Calculations on Bi1 Te1 Th1 [Immm, orthorhombic] with r2SCAN+rVV10 yield a magnetic moment of 0.00 Bohr magnetons per atom.
Calculations on Ni3Pb2S2 [R-3m] with r2SCAN yield a magnetic moment of 0.00 Bohr magnetons per atom.
Calculations on B5 Mg4 Ru3 [C2, monoclinic] with r2SCAN yield a magnetic moment of 0.00 Bohr magnetons per atom.
Calculations on Cs1 F4 Se1 Ta1 [P4, tetragonal] with r2SCAN+rVV10 yield a magnetic moment of 0.00 Bohr magnetons per atom.
Calculations on Ga2Se3 [C2221] with HSE06 yield a magnetic moment of 0.00 Bohr magnetons per atom.
Calculations on Al1 F6 Li1 Na2 [Ibca, orthorhombic] with r2SCAN+rVV10 yield a magnetic moment of 0.00 Bohr magnetons per atom.
Calculations on Mo2 P1 V1 [I-42m, tetragonal] with r2SCAN yield a magnetic moment of 0.00 Bohr magnetons per atom.
Calculations on In1 Li1 Te2 [P3m1, trigonal] with r2SCAN+rVV10 yield a magnetic moment of 0.00 Bohr magnetons per atom.
With HSE06, we obtain for Cu3 Nb1 S2 Se2 [Cmm2, orthorhombic] a magnetic moment of 0.00 Bohr magnetons per atom.
Calculations on Cs1 Se3 Y1 Zn1 [Cmcm, orthorhombic] with r2SCAN+rVV10 yield a magnetic moment of 0.00 Bohr magnetons per atom.
With r2SCAN, we obtain for Ag10 Br3 Te4 [Cmcm, orthorhombic] a magnetic moment of 0.00 Bohr magnetons per atom.
With r2SCAN, we obtain for Au1 C1 N1 [R3m, rhombohedral] a magnetic moment of 0.00 Bohr magnetons per atom.
With r2SCAN+D4, we obtain for O1 S2 Sb2 [P21/m, monoclinic] a magnetic moment of 0.00 Bohr magnetons per atom.
With r2SCAN, we obtain for W3SiP2 [P-62m] a magnetic moment of 0.00 Bohr magnetons per atom.
With r2SCAN+rVV10, we obtain for Cu1 I5 Mg2 [P21/m, monoclinic] a magnetic moment of 0.00 Bohr magnetons per atom.
With PBEsol, we obtain for SrSb2Te [P4/mmm] a magnetic moment of 0.00 Bohr magnetons per atom.
Calculations on Ca1 La1 Mg2 [Fm-3m, cubic] with r2SCAN yield a magnetic moment of 0.00 Bohr magnetons per atom.
With r2SCAN, we obtain for C1 Cl2 Hg3 N1 S1 [I4/mmm, tetragonal] a magnetic moment of 0.00 Bohr magnetons per atom.
With r2SCAN+rVV10, we obtain for CaCd2As2 [P-3m1] a magnetic moment of 0.00 Bohr magnetons per atom.
Calculations on zinc-blende SnS with r2SCAN+rVV10 yield a magnetic moment of 0.00 Bohr magnetons per atom.
With r2SCAN+D4, we obtain for Cl1 Hg1 I1 [Pmmn, orthorhombic] a magnetic moment of 0.00 Bohr magnetons per atom.
Calculations on Mn1 Ni1 O6 Tl2 [P21/c, monoclinic] with HSE06 yield a magnetic moment of 0.50 Bohr magnetons per atom.
With r2SCAN+rVV10, we obtain for Br4 Ca1 Zn1 [I41/a, tetragonal] a magnetic moment of 0.00 Bohr magnetons per atom.
With r2SCAN, we obtain for Ca1 Cu1 Hg2 In2 [Pmma, orthorhombic] a magnetic moment of 0.00 Bohr magnetons per atom.
With r2SCAN+D4, we obtain for SiBr2 [Pnma] a magnetic moment of 0.00 Bohr magnetons per atom.
With r2SCAN+rVV10, we obtain for H6 Ir1 Rb2 Tl1 [Fm-3m, cubic] a magnetic moment of 0.00 Bohr magnetons per atom.
Calculations on Br2 Cd1 S3 Sb2 [P21/m, monoclinic] with r2SCAN+D4 yield a magnetic moment of 0.00 Bohr magnetons per atom.
With r2SCAN+rVV10, we obtain for Cl2 Nb1 O4 Sb1 [Pm, monoclinic] a magnetic moment of 0.00 Bohr magnetons per atom.
With HSE06+D3, we obtain for S2 Se1 Zr1 [P21/m, monoclinic] a magnetic moment of 0.00 Bohr magnetons per atom.
With r2SCAN+rVV10, we obtain for CdZnP2S6 [R3] a magnetic moment of 0.00 Bohr magnetons per atom.
With r2SCAN, we obtain for Au2 Ba5 O8 [I4/mmm, tetragonal] a magnetic moment of 0.00 Bohr magnetons per atom.
With r2SCAN, we obtain for AgHgPb4 [I422] a magnetic moment of 0.00 Bohr magnetons per atom.